Simulation summary

Within transition-state theory on ωB97M-V//r2SCAN+rVV10, the reaction [C5H7O2]* + Mo(cht)(CO)3 → [C5H7O2]Mo(cht)(CO)2* + CO (Mo(cht)(CO)3 = tricarbonyl(cycloheptatriene)molybdenum) at a full inhibitor layer of acetylacetone (enol) (bound by Hacac + NH2* → C5H7O2* + NH3; 3.4 per nm²) on amorphous Si3N4, surface groups: 4.3 NH2/nm² + 4.3 NH/nm² (10 Pa gas pressure, 1.16 nm² cell) (remark: not checked against measurements; an unconfirmed saddle; its edge-sharing tetrahedra may be unusually reactive; one patch of a glass that a learned potential made; the slab has a lower form; with estimated vibrations) is found to have a log10(r_net / s⁻¹) per site at 150 °C, competing reactions neglected of -11.6, a log10(r_net / s⁻¹) per site at 250 °C, competing reactions neglected of -9.6 and a log10(r_net / s⁻¹) per site at 350 °C, competing reactions neglected of -8.2.

The reaction [C5H6O2]H* + Ru(EtCp)(NC4H4) → [C5H6O2]Ru(NC4H4)* + EtCpH (Ru(EtCp)(NC4H4) = (ethylcyclopentadienyl)(pyrrolyl)ruthenium) at a full inhibitor layer of acetylacetone (enol) (bound by Hacac → C5H7O2* + ½ H2; 2.5 per nm²) on pristine Ru(0001) (10 Pa gas pressure, 1.57 nm² cell) was studied in transition-state theory on r2SCAN+rVV10 (remark: not checked against measurements; from a constrained structure, not a true saddle; the final products' energy is unknown; with estimated vibrations), where its log10(r_net / s⁻¹) per site at 150 °C, competing reactions neglected equals -37.1, its log10(r_net / s⁻¹) per site at 250 °C, competing reactions neglected equals -30.3 and its log10(r_net / s⁻¹) per site at 350 °C, competing reactions neglected equals -25.6.